First-principles data

According to DD-r²SCANH with spin-orbit coupling, trigonal InSiSe₃ in P3̄1m has a bandgap difference (lowest direct − fundamental, DD-r2SCANH) of 0.38 eV.